Crystal, Space group, Method, Bulk modulus [GPa]
trigonal CoCrWO6, P312, r2SCAN meta-GGA, 273
Li2HfMoO6, R3, r2SCAN+U, 117
tetragonal AlSi2C4P, I-42m, r2SCAN meta-GGA, 220
Bi2OSe2, P4/nmm, r2SCAN meta-GGA, 59